Simulation summary

HfOS (P213, no. 198), (001) surface, 11.3 Å film
functional: PBEsol
electron affinity (EA): 3.1 eV

O'3-NiNaO2, (100) surface, 5.0 Å film
functional: PBEsol
electron affinity (EA): 6.2 eV

Si3GeSn2 (Imm2, no. 44), (100) surface, 8.2 Å film, hydrogen-capped
functional: PBE
electron affinity (EA): 3.6 eV

MoSeTe (P-3m1), sheet, 2 layers
functional: HSE06@PBE
electron affinity (EA): 4.0 eV